DFT results

crystal & theory & remark & log10 k_fwd (s⁻¹) at 200 °C & log10 k_fwd (s⁻¹) at 300 °C & log10 k_fwd (s⁻¹) at 400 °C & log10 kb (s⁻¹ per site, unit coverages) at 300 °C \\
\hline
*CHCHO → *C₂H₂ + *O over Mo(111) & harmonic transition-state theory on optB88-vdW//rev-vdW-DF2 & the same calculation in rev-vdW-DF2 missed its lab check on barriers & 5.4 & 6.6 & 7.5 & -2.9 \\
reaction RuO(Cp)* → Ru(Cp)* + O* on Ru(10-15) & harmonic transition-state theory on optB88-vdW//rev-vdW-DF2 & the same calculation in rev-vdW-DF2 missed its lab check on barriers & 11.6 & 11.8 & 11.9 & 5.3 \\
*CH₃C(CH)OH → *CH₃C(C)OH + *H over Rh(111) & harmonic transition-state theory on RPBE//rev-vdW-DF2 & - & 13.0 & 13.1 & 13.1 & 5.8 \\